Relaxed structures from a DFT study of aniline adsorbed on fluorinated hexagonal La2O3(0001), with 15.0 F per nm²

They can include metastable forms and reference structures, such as a clean host or a free molecule. Learned potentials proposed many of the starting structures, and made any amorphous part.

A slab (C6F18H7La36NO45), relaxed in r2SCAN+rVV10 with the first 45 atoms held:
113
Lattice="11.7859 0 0 -5.893 10.2069 0 0 0 32" pbc="T T F"
O 1.963 1.134 5
O 5.891 1.134 5
O 9.82 1.134 5
O -0.001 4.536 5
O 3.927 4.536 5
O 7.856 4.536 5
O -1.966 7.938 5
O 1.963 7.938 5
O 5.891 7.938 5
La -0.001 2.267 5.603
La 3.928 2.267 5.603
La 7.856 2.267 5.603
La -1.965 5.67 5.603
La 1.963 5.67 5.603
La 5.892 5.67 5.603
La -3.93 9.072 5.603
La -0.001 9.072 5.603
La 3.928 9.072 5.603
O 3.926 0 7.106
O 7.855 0 7.106
O 11.784 0 7.106
O 1.962 3.402 7.106
O 5.891 3.402 7.106
O 9.82 3.402 7.106
O -0.002 6.805 7.106
O 3.926 6.805 7.106
O 7.855 6.805 7.106
La 1.96 1.131 8.585
La 5.888 1.131 8.585
La 9.817 1.131 8.585
La -0.005 4.533 8.585
La 3.924 4.533 8.585
La 7.853 4.533 8.585
La -1.969 7.936 8.585
La 1.96 7.936 8.585
La 5.888 7.936 8.585
O -0.004 2.265 9.241
O 3.924 2.265 9.241
O 7.853 2.265 9.241
O -1.968 5.668 9.241
O 1.96 5.668 9.241
O 5.889 5.668 9.241
O -3.933 9.07 9.241
O -0.004 9.07 9.241
O 3.924 9.07 9.241
O 2.004 1.097 10.962
O -2.032 7.905 10.971
O 5.888 7.993 10.969
O 9.71 1.043 11.114
O 5.886 1.278 11.12
O 3.952 4.528 11.136
O -0.008 4.563 11.12
O 1.983 7.912 11.13
O 7.944 4.471 11.158
La 7.874 2.239 11.724
La 3.81 2.27 11.679
La -1.904 5.749 11.709
La 5.959 5.784 11.706
La 3.945 8.973 11.688
La -3.926 9.082 11.726
La -0.099 9.094 11.749
La 0.024 2.181 11.756
La 1.965 5.644 11.775
O 1.752 3.026 13.151
O 4.454 6.763 13.216
O -0.283 7.207 13.182
O -4.058 7.151 13.399
O -2.16 9.996 13.39
O -5.546 10.183 13.394
O -1.264 2.826 13.611
O 1.11 9.922 13.582
F 6.147 4.324 13.651
F 4.336 2.537 14.093
F 3.651 9.281 14.122
F -2.061 5.319 14.187
O 1.958 5.708 14.215
F 7.829 2.374 14.279
La 2.164 1.159 14.745
La -2.068 7.791 14.763
La 5.819 8.14 14.751
La 0.195 4.279 14.868
La 1.599 7.934 14.884
La 3.979 4.926 14.962
La 5.912 1.013 15.161
La 9.935 1.224 15.175
La 7.813 4.595 15.416
F -3.908 9.104 15.648
F 2.364 3.433 15.828
F -0.181 6.435 15.824
F 0.222 2.09 15.935
F 5.978 5.991 15.93
F 3.681 7.22 15.861
F -0.312 9.007 15.935
F 7.945 0.282 16.223
F 6.045 3.247 16.245
F 3.884 0.946 16.32
F 9.563 3.347 16.342
F 5.191 9.762 16.326
F -3.13 6.453 16.435
N 3.623 5.062 17.704
H 3.815 4.115 18.009
H 4.363 5.686 18
H 1.469 3.545 18.112
C 2.338 5.513 18.094
C 1.286 4.604 18.249
H 2.916 7.583 18.198
C 2.099 6.876 18.297
C 0.019 5.06 18.598
C 0.827 7.315 18.647
H -0.786 4.343 18.71
C -0.219 6.414 18.795
H 0.659 8.375 18.8
H -1.212 6.764 19.044

A slab (C6F18H7La36NO45), relaxed in r2SCAN+rVV10 with the first 45 atoms held:
113
Lattice="11.7859 0 0 -5.893 10.2069 0 0 0 32" pbc="T T F"
O 1.963 1.134 5
O 5.891 1.134 5
O 9.82 1.134 5
O -0.001 4.536 5
O 3.927 4.536 5
O 7.856 4.536 5
O -1.966 7.938 5
O 1.963 7.938 5
O 5.891 7.938 5
La -0.001 2.267 5.603
La 3.928 2.267 5.603
La 7.856 2.267 5.603
La -1.965 5.67 5.603
La 1.963 5.67 5.603
La 5.892 5.67 5.603
La -3.93 9.072 5.603
La -0.001 9.072 5.603
La 3.928 9.072 5.603
O 3.926 0 7.106
O 7.855 0 7.106
O 11.784 0 7.106
O 1.962 3.402 7.106
O 5.891 3.402 7.106
O 9.82 3.402 7.106
O -0.002 6.805 7.106
O 3.926 6.805 7.106
O 7.855 6.805 7.106
La 1.96 1.131 8.585
La 5.888 1.131 8.585
La 9.817 1.131 8.585
La -0.005 4.533 8.585
La 3.924 4.533 8.585
La 7.853 4.533 8.585
La -1.969 7.936 8.585
La 1.96 7.936 8.585
La 5.888 7.936 8.585
O -0.004 2.265 9.241
O 3.924 2.265 9.241
O 7.853 2.265 9.241
O -1.968 5.668 9.241
O 1.96 5.668 9.241
O 5.889 5.668 9.241
O -3.933 9.07 9.241
O -0.004 9.07 9.241
O 3.924 9.07 9.241
O 2.007 1.101 10.958
O -2.035 7.897 10.977
O 5.873 7.994 10.971
O 9.692 1.042 11.123
O 5.896 1.273 11.123
O 3.969 4.52 11.147
O 7.947 4.477 11.133
O -0.006 4.571 11.112
O 1.974 7.916 11.145
La 0.022 2.182 11.733
La 3.823 2.257 11.671
La 1.974 5.638 11.749
La -1.907 5.736 11.721
La 5.979 5.785 11.712
La 3.942 8.983 11.683
La -3.932 9.083 11.729
La 7.873 2.265 11.755
La -0.11 9.097 11.767
O 1.75 3.021 13.17
O -0.328 7.199 13.232
O 4.472 6.71 13.258
O 0.257 0.024 13.402
O -4.09 7.24 13.387
O -2.194 9.973 13.378
O -1.324 2.88 13.498
F 6.253 4.325 13.631
O 1.091 9.924 13.603
F 4.33 2.493 14.073
O 1.934 5.71 14.142
F 3.635 9.184 14.128
F -2.169 5.34 14.224
F 7.835 2.362 14.374
La 2.168 1.186 14.734
La 0.155 4.303 14.807
La -2.105 7.799 14.77
La 5.816 8.125 14.775
La 3.99 4.905 14.884
La 1.585 7.907 14.871
La 9.976 1.199 15.043
La 5.926 1.001 15.249
La 7.799 4.544 15.605
F -3.938 9.133 15.646
F 0.236 2.094 15.831
F 2.329 3.59 15.922
F 5.946 5.993 15.889
F -0.138 6.382 15.938
F 3.556 7.055 15.973
F -0.314 8.97 15.974
F 5.82 3.332 16.053
F 8.045 0.209 16.181
F 9.748 3.372 16.231
F 3.83 0.919 16.332
F 5.165 9.773 16.309
F -3.183 6.506 16.46
N 6.089 0.971 18.098
H 6.818 0.282 18.22
H 8.522 2.008 18.249
H 5.172 0.634 18.357
C 6.404 2.26 18.529
C 7.727 2.708 18.48
C 8.016 4.052 18.705
H 9.047 4.387 18.657
H 4.361 2.817 18.895
C 5.389 3.162 18.868
C 6.998 4.961 18.981
C 5.687 4.497 19.082
H 7.226 6.009 19.124
H 4.887 5.19 19.311

A slab (C6F18H7La36NO45), relaxed in r2SCAN+rVV10 with the first 45 atoms held:
113
Lattice="11.7859 0 0 -5.893 10.2069 0 0 0 32" pbc="T T F"
O 1.963 1.134 5
O 5.891 1.134 5
O 9.82 1.134 5
O -0.001 4.536 5
O 3.927 4.536 5
O 7.856 4.536 5
O -1.966 7.938 5
O 1.963 7.938 5
O 5.891 7.938 5
La -0.001 2.267 5.603
La 3.928 2.267 5.603
La 7.856 2.267 5.603
La -1.965 5.67 5.603
La 1.963 5.67 5.603
La 5.892 5.67 5.603
La -3.93 9.072 5.603
La -0.001 9.072 5.603
La 3.928 9.072 5.603
O 3.926 0 7.106
O 7.855 0 7.106
O 11.784 0 7.106
O 1.962 3.402 7.106
O 5.891 3.402 7.106
O 9.82 3.402 7.106
O -0.002 6.805 7.106
O 3.926 6.805 7.106
O 7.855 6.805 7.106
La 1.96 1.131 8.585
La 5.888 1.131 8.585
La 9.817 1.131 8.585
La -0.005 4.533 8.585
La 3.924 4.533 8.585
La 7.853 4.533 8.585
La -1.969 7.936 8.585
La 1.96 7.936 8.585
La 5.888 7.936 8.585
O -0.004 2.265 9.241
O 3.924 2.265 9.241
O 7.853 2.265 9.241
O -1.968 5.668 9.241
O 1.96 5.668 9.241
O 5.889 5.668 9.241
O -3.933 9.07 9.241
O -0.004 9.07 9.241
O 3.924 9.07 9.241
O 2.002 1.098 10.96
O -2.036 7.909 10.971
O 5.881 7.992 10.973
O 9.708 1.041 11.117
O 5.888 1.276 11.118
O 3.953 4.525 11.136
O -0.006 4.564 11.117
O 1.983 7.911 11.131
O 7.944 4.469 11.152
La 7.872 2.241 11.726
La 3.812 2.266 11.678
La -1.902 5.749 11.705
La 5.964 5.779 11.704
La 3.942 8.975 11.687
La -3.931 9.085 11.725
La 0.026 2.183 11.753
La 1.965 5.642 11.776
La -0.097 9.091 11.756
O 1.761 3.033 13.145
O 4.453 6.717 13.227
O -0.305 7.199 13.182
O -4.073 7.168 13.392
O -2.168 10.003 13.382
O -5.566 10.189 13.402
O -1.26 2.829 13.601
F 6.161 4.311 13.649
O 1.102 9.932 13.591
F 4.338 2.541 14.1
F 3.646 9.253 14.122
F -2.091 5.313 14.173
O 1.946 5.715 14.22
F 7.843 2.366 14.286
La -2.082 7.795 14.745
La 2.172 1.175 14.75
La 5.826 8.134 14.757
La 0.182 4.279 14.867
La 3.977 4.934 14.933
La 1.602 7.928 14.922
La 5.917 1.01 15.171
La 9.944 1.211 15.15
La 7.816 4.58 15.438
F -3.916 9.118 15.645
F 2.35 3.494 15.82
F -0.259 6.424 15.84
F 3.713 7.194 15.849
F 0.227 2.075 15.913
F 5.966 5.963 15.919
F -0.335 9.006 15.956
F 7.957 0.264 16.235
F 3.881 0.945 16.319
F 6.073 3.221 16.254
F 9.609 3.354 16.326
F 5.164 9.746 16.335
F -3.153 6.468 16.424
N 1.648 7.469 17.692
H 0.736 7.811 17.965
H 2.376 8.103 17.997
C 1.878 6.129 18.075
H 4.02 6.327 18.117
H -0.21 5.625 18.167
C 3.183 5.649 18.237
C 0.804 5.254 18.27
C 1.036 3.928 18.616
C 3.4 4.318 18.584
H 4.416 3.961 18.703
H 0.192 3.265 18.759
C 2.332 3.45 18.77
H 2.508 2.411 19.015

A slab (C6F18H7La36NO45), relaxed in r2SCAN+rVV10 with the first 45 atoms held:
113
Lattice="11.7859 0 0 -5.893 10.2069 0 0 0 32" pbc="T T F"
O 1.963 1.134 5
O 5.891 1.134 5
O 9.82 1.134 5
O -0.001 4.536 5
O 3.927 4.536 5
O 7.856 4.536 5
O -1.966 7.938 5
O 1.963 7.938 5
O 5.891 7.938 5
La -0.001 2.267 5.603
La 3.928 2.267 5.603
La 7.856 2.267 5.603
La -1.965 5.67 5.603
La 1.963 5.67 5.603
La 5.892 5.67 5.603
La -3.93 9.072 5.603
La -0.001 9.072 5.603
La 3.928 9.072 5.603
O 3.926 0 7.106
O 7.855 0 7.106
O 11.784 0 7.106
O 1.962 3.402 7.106
O 5.891 3.402 7.106
O 9.82 3.402 7.106
O -0.002 6.805 7.106
O 3.926 6.805 7.106
O 7.855 6.805 7.106
La 1.96 1.131 8.585
La 5.888 1.131 8.585
La 9.817 1.131 8.585
La -0.005 4.533 8.585
La 3.924 4.533 8.585
La 7.853 4.533 8.585
La -1.969 7.936 8.585
La 1.96 7.936 8.585
La 5.888 7.936 8.585
O -0.004 2.265 9.241
O 3.924 2.265 9.241
O 7.853 2.265 9.241
O -1.968 5.668 9.241
O 1.96 5.668 9.241
O 5.889 5.668 9.241
O -3.933 9.07 9.241
O -0.004 9.07 9.241
O 3.924 9.07 9.241
O 2.01 1.099 10.962
O -2.037 7.897 10.975
O 5.879 7.999 10.974
O 9.704 1.042 11.111
O 5.888 1.284 11.109
O 3.961 4.528 11.146
O 7.949 4.471 11.149
O -0.01 4.563 11.124
O 1.982 7.916 11.137
La 3.82 2.264 11.672
La 1.966 5.644 11.748
La -1.911 5.742 11.712
La 5.976 5.787 11.706
La 3.942 8.986 11.687
La -3.928 9.085 11.738
La 0.025 2.173 11.753
La 7.874 2.24 11.752
La -0.108 9.105 11.751
O 1.748 3.011 13.19
O -0.295 7.232 13.226
O 4.483 6.732 13.261
O -4.073 7.193 13.401
O -2.165 9.983 13.389
O -5.56 10.2 13.414
O 1.125 9.976 13.53
O -1.299 2.822 13.551
F 6.19 4.284 13.597
F 4.315 2.502 14.079
O 1.95 5.715 14.139
F 3.673 9.233 14.133
F -2.086 5.347 14.193
F 7.852 2.373 14.364
La 2.187 1.178 14.763
La 0.179 4.292 14.824
La -2.072 7.795 14.776
La 1.612 7.932 14.847
La 5.833 8.135 14.777
La 3.992 4.916 14.882
La 5.935 1.009 15.184
La 9.969 1.221 15.152
La 7.81 4.572 15.493
F -3.907 9.122 15.66
F 0.261 2.094 15.891
F 2.346 3.601 15.936
F 5.952 5.99 15.91
F -0.102 6.401 15.928
F -0.293 8.989 15.918
F 3.568 7.076 15.964
F 7.992 0.164 16.089
F 5.848 3.324 16.084
F 9.777 3.457 16.217
F 3.904 0.929 16.334
F 5.193 9.762 16.343
F -3.149 6.486 16.456
N 7.706 4.062 18.174
H 5.585 2.463 18.429
C 7.726 2.681 18.506
H 6.861 4.522 18.491
H 8.515 4.561 18.526
C 6.532 1.96 18.587
H 9.869 2.582 18.642
C 8.941 2.024 18.707
H 5.626 0.054 18.934
C 6.561 0.6 18.877
C 8.957 0.665 18.995
H 9.908 0.165 19.136
C 1.877 10.155 19.084
H 1.896 9.094 19.299

A slab (C6F18H7La36NO45), relaxed in r2SCAN+rVV10 with the first 45 atoms held:
113
Lattice="11.7859 0 0 -5.893 10.2069 0 0 0 32" pbc="T T F"
O 1.963 1.134 5
O 5.891 1.134 5
O 9.82 1.134 5
O -0.001 4.536 5
O 3.927 4.536 5
O 7.856 4.536 5
O -1.966 7.938 5
O 1.963 7.938 5
O 5.891 7.938 5
La -0.001 2.267 5.603
La 3.928 2.267 5.603
La 7.856 2.267 5.603
La -1.965 5.67 5.603
La 1.963 5.67 5.603
La 5.892 5.67 5.603
La -3.93 9.072 5.603
La -0.001 9.072 5.603
La 3.928 9.072 5.603
O 3.926 0 7.106
O 7.855 0 7.106
O 11.784 0 7.106
O 1.962 3.402 7.106
O 5.891 3.402 7.106
O 9.82 3.402 7.106
O -0.002 6.805 7.106
O 3.926 6.805 7.106
O 7.855 6.805 7.106
La 1.96 1.131 8.585
La 5.888 1.131 8.585
La 9.817 1.131 8.585
La -0.005 4.533 8.585
La 3.924 4.533 8.585
La 7.853 4.533 8.585
La -1.969 7.936 8.585
La 1.96 7.936 8.585
La 5.888 7.936 8.585
O -0.004 2.265 9.241
O 3.924 2.265 9.241
O 7.853 2.265 9.241
O -1.968 5.668 9.241
O 1.96 5.668 9.241
O 5.889 5.668 9.241
O -3.933 9.07 9.241
O -0.004 9.07 9.241
O 3.924 9.07 9.241
O 2.008 1.102 10.966
O -2.032 7.905 10.977
O 5.89 7.997 10.964
O 9.707 1.038 11.101
O 5.883 1.273 11.132
O 3.946 4.514 11.124
O 0 4.571 11.128
O 1.967 7.919 11.126
O 7.946 4.474 11.157
La 0.014 2.179 11.745
La 7.883 2.247 11.719
La 3.814 2.266 11.686
La -1.902 5.745 11.709
La 5.95 5.783 11.701
La 3.944 8.966 11.682
La -3.929 9.084 11.729
La 1.985 5.658 11.771
La -0.104 9.09 11.766
O 1.714 3.016 13.185
O 4.409 6.755 13.152
O -0.306 7.21 13.227
O -4.09 7.156 13.402
O -2.193 9.985 13.411
O -5.581 10.19 13.38
O -1.349 2.849 13.54
F 6.083 4.292 13.62
O 1.064 9.9 13.628
F 4.273 2.527 14.126
F 3.615 9.28 14.113
F -2.086 5.347 14.188
O 1.936 5.703 14.209
F 7.774 2.361 14.262
La 5.789 8.144 14.726
La 2.128 1.17 14.764
La 0.155 4.293 14.814
La -2.101 7.801 14.788
La 1.564 7.923 14.921
La 3.938 4.917 14.989
La 9.888 1.238 15.128
La 5.874 1.006 15.194
La 7.781 4.588 15.371
F 3.684 7.187 15.74
F -3.964 9.104 15.664
F 5.959 5.984 15.833
F 0.17 2.113 15.87
F 2.296 3.496 15.896
F -0.22 6.399 15.903
F -0.338 8.993 15.98
F 7.929 0.326 16.236
F 6.002 3.267 16.211
F 3.839 0.914 16.327
F 9.543 3.36 16.285
F 5.167 9.803 16.312
F -3.223 6.462 16.431
H 0.986 5.456 18.124
H 5.717 8.777 18.113
C 1.953 5.938 18.197
H 6.496 7.274 18.221
H 3.068 4.099 18.262
C 3.123 5.182 18.276
C 2.043 7.327 18.295
H 1.137 7.927 18.295
H 5.263 5.202 18.441
C 4.36 5.801 18.386
C 4.459 7.202 18.413
N 5.683 7.824 18.443
C 3.274 7.955 18.414
H 3.334 9.036 18.46
